According to r2SCAN+rVV10 with HSE06 band edges, PbTe(100) deposited on cubic PbTiO3(100) has a valence band offset (PbTe relative to PbTiO3) of 2.11 eV and a conduction band offset (PbTe relative to PbTiO3) of -0.215 eV.

According to r2SCAN+rVV10 with HSE06 band edges, F-43m CdTe(110) on P4mm PbTiO3(100) has a valence band offset (CdTe relative to PbTiO3) of 1.38 eV and a conduction band offset (CdTe relative to PbTiO3) of -0.186 eV.

At the r2SCAN+rVV10 level, HfS2(0001) covered by Ba2ZnN2(101) shows a work of separation of 0.719 J m⁻², a shortest interatomic distance across the interface of 3.20 Å and an interface dipole Δ of -3.77 eV.

At the r2SCAN+rVV10 level, P-31c Ti6O(10-10) on P4/mmm K2PdCl4(001) shows a shortest interatomic distance across the interface of 2.34 Å and an interface dipole Δ of 1.07 eV.

According to r2SCAN+rVV10, bilayer Bi2Te2Se has a normal stiffness of 34.0 GPa/nm, an interfacial shear stiffness of 15.4 GPa/nm and a vertical gap between the layers' outermost atomic centres of 3.10 Å.

At the DFT (r2SCAN) level, fcc iron shows an E_form of 0.10 eV/atom.

According to r2SCAN+rVV10 with HSE06 band edges, a TiN(100)/NaBr(100) stack, coincidence cell 2 (remark: this method failed a lab check: a barrier's change between two metals on one substrate) has a Schottky barrier Φ_n of 1.06 eV and a Schottky barrier Φ_p of 4.28 eV.

According to r2SCAN+rVV10, Im-3m K(110) on C2/c ZnSiO3(010) has a shortest interatomic distance across the interface of 2.53 Å and an interface dipole Δ of -1.55 eV.

At the r2SCAN+rVV10 level, Ir(001) on ZnTiO3(10−14) (ilmenite structure) shows an interfacial distance of 1.52 Å.

At the r2SCAN+rVV10 with HSE06 band edges level, PbBi2S4(001) deposited on GaAs(100), coincidence cell 2 shows a valence band offset (PbBi2S4 relative to GaAs) of -0.857 eV and a conduction band offset (PbBi2S4 relative to GaAs) of -0.881 eV.

According to r2SCAN+rVV10, RbNdO2(0001) covered by Mg2Si(110), coincidence cell 2 has a work of separation of 0.217 J m⁻², a shortest interatomic distance across the interface of 3.72 Å and an interface dipole Δ of 1.64 eV.

At the r2SCAN+rVV10 with HSE06 band edges level, a Na(100)/KF(100) stack (remark: this method failed a lab check: a barrier's change between two metals on one substrate) shows a Schottky barrier Φ_n of 1.11 eV and a Schottky barrier Φ_p of 7.29 eV.

According to r2SCAN+rVV10, P21/m Zn3Mo2O9(001) on I41/a SrWO4(112) has a work of separation of 1.03 J m⁻², a shortest interatomic distance across the interface of 1.97 Å and an interface dipole Δ of 0.271 eV.

According to r2SCAN+rVV10, R-3m PtCoO2(11-20) on I4/mmm Na4OI2(001) (remark: this method failed a lab check: work of separation) has a work of separation of 0.766 J m⁻².

According to r2SCAN+rVV10 with HSE06 band edges, an Er(0001)/hexagonal MoS2(0001) stack (remark: this method failed a lab check: a barrier's change between two metals on one substrate; 4f levels left out) has a Schottky barrier Φ_n of 0.556 eV and a Schottky barrier Φ_p of 0.890 eV.

According to r2SCAN+rVV10 with HSE06 band edges, Cs2O(0001) deposited on ZnP2(001) has a valence band offset (Cs2O relative to ZnP2) of 1.26 eV and a conduction band offset (Cs2O relative to ZnP2) of 1.41 eV.